First-principles data

monoclinic HfO2(001) film on an amorphous SiO2 substrate, Hf atom (bonded to 6 O at 2.04 to 2.29 Å; 2.2 Å from the defect's centre; 1.4 Å into the monoclinic HfO2 from the interface) at an O vacancy (charge +1; spin moment 1 μB; 1.5 Å into the monoclinic HfO2 from the interface) in a stack by PBEsol ΔSCF on HSE06 geometries (remark: atoms' shifts narrowly missed their lab check; one small model of the interface; the frozen core made Hf's shifts 21% too large in test molecules) → Hf 4f core-level shift in the initial-state approximation, with respect to the same atom in the absence of the defect 0.55 eV, Hf 4f chemical shift due to final-state effects, relative to the same atom in the defect-free system -0.41 eV